| Crystal | System | Method | Remark | Result |
|---|---|---|---|---|
| V_Si near the SiO2/Si0.75Ge0.25(110) interface (Si0.75Ge0.25 pseudomorphic to Si) | 6.5 Å into the Si0.75Ge0.25 from interface 2, at a site bonded to 2 Ge + 2 Si | DFT-HSE06 | one site in one model; one charge is only metastable; a nearby site is lower; a lower state of another sort isn't counted; this method missed its lab check | (-1/-2) charge transition level above the VBM of Si0.75Ge0.25 0.93 eV; trap depth below the Si0.75Ge0.25 conduction band edge, -1/-2 transition -0.04 eV; -1/-2 trap level above the valence band edge of amorphous SiO2 4.79 eV; conduction band minimum of amorphous SiO2 minus the (-1/-2) charge transition level 2.69 eV |
| a Si vacancy with added 2 H near the interface of pseudomorphic Si0.75Ge0.25 on Si(001) | 3.4 Å into the Si0.75Ge0.25 from interface 1 | DFT-HSE06 | one site in one model; this method missed its lab check | (0/-1) charge transition level above the VBM of Si0.75Ge0.25 0.73 eV |
| V_Si near the interface of HfO2/SiO2 on Si0.75Ge0.25(001) strained to Si | 4.5 Å into the Si0.75Ge0.25 from interface 4, the lower (001) face of Si0.75Ge0.25 against SiO2, at a site bonded to 1 Ge + 3 Si | DFT-HSE06 | one site in one model; one charge is only metastable; includes a wider rearrangement of the stack; not converged with the cell's size; this method missed its lab check | (+1/0) charge transition level above the VBM of Si0.75Ge0.25 -0.06 eV; trap depth below the Si0.75Ge0.25 conduction band edge, +1/0 transition 0.97 eV; +1/0 trap level above the valence band edge of amorphous HfO2 3.43 eV; conduction band minimum of amorphous HfO2 minus the (+1/0) charge transition level 2.12 eV; +1/0 trap level above the valence band edge of amorphous SiO2 4.00 eV; conduction band minimum of amorphous SiO2 minus the (+1/0) charge transition level 3.47 eV |